Calculated properties

crystal, symmetry, system, method, remark, result
LaI2, "I4/mmm, #139", -, PBE+D3, -, density of states within about 0.2 eV of the Fermi level 0.394 states/eV per atom; mean Fermi velocity 4.416 10⁵ m/s
NiPtIrFe3, "P4mm, #99", -, DFT-r2SCAN, not the ground state, density of states within about 0.2 eV of the Fermi level 0.900 states/eV per atom; spin polarisation near the Fermi level -72.18 %; largest spin moment on one atom 3.305 μB
MoHf, "P-6m2, #187", -, PW91, -, density of states within about 0.2 eV of the Fermi level 0.843 states/eV per atom
AuInO, "P4/mmm, #123", -, DFT-r2SCAN, doubtful: it relaxed to a cell whose proportions differ from the given one's by over 8%, density of states within about 0.2 eV of the Fermi level 0.258 states/eV per atom; mean Fermi velocity 5.748 10⁵ m/s; elastic constant C11 69.76 GPa; elastic constant C12 85.38 GPa; elastic constant C13 87.57 GPa; elastic constant C33 154.8 GPa
RuAg, "P-6m2, #187", -, DFT-r2SCAN, -, density of states within about 0.2 eV of the Fermi level 1.342 states/eV per atom; mean Fermi velocity 3.430 10⁵ m/s
AlCuCoW, "P4mm, #99", uniaxially strained by +2% along [100], AM05, -, density of states within about 0.2 eV of the Fermi level 0.557 states/eV per atom; mean Fermi velocity 3.603 10⁵ m/s
CuIn2GeO6, P-6m2, "+2.4% biaxial strain in the (0001) plane, other dimensions held", DFT-PBEsol, -, "density of states within about 0.2 eV of the Fermi level 0.127 states/eV per atom; spin polarisation near the Fermi level 7.09 %; largest spin moment on one atom 0.626 μB; energy relative to the unstrained cell 13.75 meV/atom; mean in-plane stress, positive in tension 7.845 GPa"
ReTiTe4, "P-6m2, #187", -, DFT (LDA), -, density of states within about 0.2 eV of the Fermi level 0.715 states/eV per atom
LaSbN2I2, "Pmm2, #25", 4 GPa, r²SCAN+D4, doubtful, density of states within about 0.2 eV of the Fermi level 0.156 states/eV per atom
simple cubic As, -, -, r²SCAN+rVV10, doubtful, density of states within about 0.2 eV of the Fermi level 0.397 states/eV per atom
Co3Ir, "P-6m2, #187", "biaxial ε_∥ = -2%, (0001) plane", DFT-PBE, -, density of states within about 0.2 eV of the Fermi level 1.174 states/eV per atom; mean Fermi velocity 2.764 10⁵ m/s; spin polarisation near the Fermi level -4.86 %; largest spin moment on one atom 1.709 μB
VOSe, "Cmmm, #65", -, DFT-PBEsol, -, density of states within about 0.2 eV of the Fermi level 0.470 states/eV per atom; spin polarisation near the Fermi level 68.08 %; largest spin moment on one atom 1.093 μB
MoTaS4, "P-6m2, #187", -, DFT (LDA), -, density of states within about 0.2 eV of the Fermi level 0.383 states/eV per atom
HfTaS2Se2, "P3m1, #156", -, DFT (LDA), -, density of states within about 0.2 eV of the Fermi level 0.466 states/eV per atom
CoNiSi2, Pmn21, -, BLYP, -, density of states within about 0.2 eV of the Fermi level 0.357 states/eV per atom
Al2EuSi2, "P-3m1, #164", -, r²SCAN+rVV10, doubtful, density of states within about 0.2 eV of the Fermi level 0.537 states/eV per atom; spin polarisation near the Fermi level 76.21 %